Simulation summary

1. WAl5 (P6322): r2SCAN axial strain εa (%) at a volume strain of 1% 0.35, per cent change in c-axis length for a unit-cell volume change of 1 per cent 0.29
2. tetragonal Zn4MnTe4Se (I-4, #82): r2SCAN+rVV10 axial strain εa (%) at a volume strain of 1% 0.34, per cent change in c-axis length for a unit-cell volume change of 1 per cent 0.32
3. orthorhombic TiIrSi (Pnma, #62): r2SCAN axial strain εa (%) at a volume strain of 1% 0.41, Δb/b (%) per 1% ΔV/V 0.34, per cent change in c-axis length for a unit-cell volume change of 1 per cent 0.25
4. rhombohedral Sr2Hf7O16 (R-3, #148): r2SCAN axial strain εa (%) at a volume strain of 1% 0.34, per cent change in c-axis length for a unit-cell volume change of 1 per cent 0.32
5. hexagonal Sr5P3F (P63/mcm, #193): r2SCAN+rVV10 axial strain εa (%) at a volume strain of 1% 0.21, per cent change in c-axis length for a unit-cell volume change of 1 per cent 0.57
6. trigonal Mo2C (P-31m, #162): r2SCAN axial strain εa (%) at a volume strain of 1% 0.35, per cent change in c-axis length for a unit-cell volume change of 1 per cent 0.31
7. trigonal MoSeS (P-3m1, #164): r2SCAN+rVV10 axial strain εa (%) at a volume strain of 1% 0.08, per cent change in c-axis length for a unit-cell volume change of 1 per cent 0.84
8. AlTi4N3 (P63/mmc): r2SCAN axial strain εa (%) at a volume strain of 1% 0.32, per cent change in c-axis length for a unit-cell volume change of 1 per cent 0.36
9. Ruddlesden–Popper Sr3Ti2O7: r2SCAN axial strain εa (%) at a volume strain of 1% 0.33, per cent change in c-axis length for a unit-cell volume change of 1 per cent 0.35
10. hexagonal Hf5Si3 (P63/mcm, #193): r2SCAN axial strain εa (%) at a volume strain of 1% 0.31, per cent change in c-axis length for a unit-cell volume change of 1 per cent 0.39
11. tetragonal Hg2Cd3SeS4 (I-4m2, #119): r2SCAN+rVV10 axial strain εa (%) at a volume strain of 1% 0.33, per cent change in c-axis length for a unit-cell volume change of 1 per cent 0.34
12. orthorhombic Y4C5 (Pbam, #55): r2SCAN (remark: In frozen waves, with the same functional and other k-points, the mode nearest to the one at 155i cm⁻¹ lies at 142i, so that frequency is doubtful; In frozen waves, with the same functional and other k-points, the mode nearest to the one at 125i cm⁻¹ lies at 142i, so that frequency is doubtful) axial strain εa (%) at a volume strain of 1% 0.37, Δb/b (%) per 1% ΔV/V 0.26, per cent change in c-axis length for a unit-cell volume change of 1 per cent 0.37
13. Sr4Sn3O10 (I4/mmm): r2SCAN axial strain εa (%) at a volume strain of 1% 0.34, per cent change in c-axis length for a unit-cell volume change of 1 per cent 0.32
14. tetragonal AgBiF4 (P4/mmm, #123): r2SCAN axial strain εa (%) at a volume strain of 1% 0.25, per cent change in c-axis length for a unit-cell volume change of 1 per cent 0.51
15. triclinic NaMg2(SO3)2(OH)·H2O (P-1, #2): r2SCAN+rVV10 axial strain εa (%) at a volume strain of 1% 0.20, Δb/b (%) per 1% ΔV/V 0.45, per cent change in c-axis length for a unit-cell volume change of 1 per cent 0.20
16. orthorhombic BaIn2 (Imma, #74): r2SCAN axial strain εa (%) at a volume strain of 1% 0.33, Δb/b (%) per 1% ΔV/V 0.31, per cent change in c-axis length for a unit-cell volume change of 1 per cent 0.37
17. orthorhombic Sr2SnO4 (Cmce, #64): r2SCAN axial strain εa (%) at a volume strain of 1% 0.39, Δb/b (%) per 1% ΔV/V 0.26, per cent change in c-axis length for a unit-cell volume change of 1 per cent 0.35
18. orthorhombic LaCuO3 (Ama2, #40): r2SCAN axial strain εa (%) at a volume strain of 1% 0.18, Δb/b (%) per 1% ΔV/V 0.32, per cent change in c-axis length for a unit-cell volume change of 1 per cent 0.50
19. triclinic KGdMo2O8 (P-1, #2): r2SCAN axial strain εa (%) at a volume strain of 1% 0.27, Δb/b (%) per 1% ΔV/V 0.27, per cent change in c-axis length for a unit-cell volume change of 1 per cent 0.44
20. orthorhombic CaAuAl (Pnma, #62): r2SCAN axial strain εa (%) at a volume strain of 1% 0.35, Δb/b (%) per 1% ΔV/V 0.29, per cent change in c-axis length for a unit-cell volume change of 1 per cent 0.36
21. tetragonal BaNdMn2O5 (P4/mmm, #123): r2SCAN+U (remark: In frozen waves, with the same functional and other k-points, the mode nearest to the one at 178 cm⁻¹ lies at 191, so that frequency is doubtful) axial strain εa (%) at a volume strain of 1% 0.23, per cent change in c-axis length for a unit-cell volume change of 1 per cent 0.54
22. olivine-type MgAl2S4: r2SCAN axial strain εa (%) at a volume strain of 1% 0.42, Δb/b (%) per 1% ΔV/V 0.35, per cent change in c-axis length for a unit-cell volume change of 1 per cent 0.23
23. tetragonal ZrIn3 (I4/mmm, #139): r2SCAN axial strain εa (%) at a volume strain of 1% 0.31, per cent change in c-axis length for a unit-cell volume change of 1 per cent 0.38
24. triclinic FeSi4P4 (P1, #1): r2SCAN axial strain εa (%) at a volume strain of 1% 0.33, Δb/b (%) per 1% ΔV/V 0.34, per cent change in c-axis length for a unit-cell volume change of 1 per cent 0.33
25. monoclinic BiTa3O9 (P21/m, #11): r2SCAN axial strain εa (%) at a volume strain of 1% 0.24, Δb/b (%) per 1% ΔV/V 0.33, per cent change in c-axis length for a unit-cell volume change of 1 per cent 0.43
26. orthorhombic LiCaBi (Pnma, #62): r2SCAN+rVV10 axial strain εa (%) at a volume strain of 1% 0.33, Δb/b (%) per 1% ΔV/V 0.15, per cent change in c-axis length for a unit-cell volume change of 1 per cent 0.52
27. Cs2LiVO4 (Cmc21): r2SCAN axial strain εa (%) at a volume strain of 1% 0.21, Δb/b (%) per 1% ΔV/V 0.50, per cent change in c-axis length for a unit-cell volume change of 1 per cent 0.29
28. CoF2 (P42/mnm): r2SCAN+U axial strain εa (%) at a volume strain of 1% 0.41, per cent change in c-axis length for a unit-cell volume change of 1 per cent 0.17
29. hexagonal Sc5Ge3 (P63/mcm, #193): r2SCAN axial strain εa (%) at a volume strain of 1% 0.28, per cent change in c-axis length for a unit-cell volume change of 1 per cent 0.45
30. tysonite LaF3 (P-3c1, #165): r2SCAN axial strain εa (%) at a volume strain of 1% 0.34, per cent change in c-axis length for a unit-cell volume change of 1 per cent 0.31
31. CaSeO4 (Cmce): r2SCAN axial strain εa (%) at a volume strain of 1% 0.33, Δb/b (%) per 1% ΔV/V 0.40, per cent change in c-axis length for a unit-cell volume change of 1 per cent 0.27
32. orthorhombic Pt2Al (Pnma, #62): r2SCAN axial strain εa (%) at a volume strain of 1% 0.37, Δb/b (%) per 1% ΔV/V 0.27, per cent change in c-axis length for a unit-cell volume change of 1 per cent 0.36